Computed values

Within r2SCAN, Ag2Ca3 (100) (space group P4/mbm) (t_film = 8.0 Å) (remark: doubtful) is found to have a DOS near EF (about ±0.2 eV) of 0.831 states/eV per atom.
Zr3N2 (space group Immm) was studied in r2SCAN, where its ΔHf equals -1.6 eV/atom.
Rb on the Cs site (site 2 of 2) in Cs2GeSe4 (space group C2/m) (1 out of 12) was studied in r2SCAN, where its calculated maximum bandgap in the neighbourhood of the Fermi energy equals 2.077 eV and its calculated E_LUMO − E_HOMO equals 2.077 eV.
Within LDA, PbYbZn (10-10) (space group P63mc) (t_film = 8.1 Å) is found to have a DOS near EF (about ±0.2 eV) of 0.610 states/eV per atom.
Within PET-MAD-S 1.6 (machine-learned potential), Rb substituting for K (next to 7 K and 4 P) in K5AuP2 (space group P63/mmc) (1 in 30) is found to have a substitutional energy of 0.1 eV.
A neutral Ir-on-Cu antisite in Al3Cu2Ir (space group P4/mmm) (24-atom simulation cell) was studied in HSE06, where its DOS near EF (about ±0.4 eV) equals 0.215 states/eV per atom.
A sheet of Ti2VSn2S10 (space group C2/m) (2 layers) was studied in HSEsol (remark: doubtful: this k-mesh is coarse for a metal), where its E_vac − E_VBM equals 6.7 eV.
HfPtS3Se (space group Pm) was studied in MS-PBEl (remark: doubtful: it includes the strain energy of another functional's geometry), where its ΔHf equals -0.9 eV/atom.
CNNb2Ru2 (space group Imma) was studied in r2SCAN (remark: doubtful), where its energy of mixing ΔE_mix (reference states: NbRuN and NbRuC, both in space group P4/nmm) equals 0.640 meV per atom.
Within PBEsol, Al substituting for Zn (site 1 of 3) in RhPd4Zn5 (space group P4/mmm) (1 in 20) is found to have a substitutional energy of -0.7 eV.
The neutral Ta vacancy in O12Sr3Ta4 (space group Im-3) (38-atom simulation cell) was studied in PBEsol, where its DOS near EF (about ±0.4 eV) equals 0.182 states/eV per atom.
Br4CoRh3Te4 (space group R3m) was studied in r²SCAN+rVV10, where its VRH shear modulus G equals 17.56 GPa, its VRH-averaged elastic modulus E equals 44.96 GPa, its elastic stiffness coefficient c11 equals 101.2 GPa, its elastic stiffness coefficient c12 equals 37.49 GPa, its elastic stiffness coefficient c13 equals 13.55 GPa and its elastic stiffness coefficient c33 equals 32.55 GPa.
Within N12, the neutral In vacancy in AgIn3Rh2Y3 (space group P31m) (27-atom simulation cell) is found to have a DOS near EF (about ±0.4 eV) of 0.628 states/eV per atom.
Within PBEsol, O on the P site in LaNiP (space group P63/mmc) (1 out of 12) is found to have a substitutional energy of 0.2 eV.
Within MS1, Pb on the In site (site 1 of 3) in As2Ga3In3Sb4 (space group P3m1) (1 out of 9) (remark: doubtful: it includes the strain energy of another functional's geometry) is found to have a substitutional energy of 0.8 eV.
S6Sc5 (space group C2/m) was studied in PBEsol, where its ΔHf equals -2.1 eV/atom.